Computed values

## GeSi2N4 (P21/m), neutral N vacancy (site 4 of 4), 28-atom cell, from the pure elements
PET-OMat-S (machine-learned potential) results
energy of formation: 4.02 eV

## InGaAl4N6 (Pm)
DFT-PBE results
conduction-band effective mass: 0.23 m0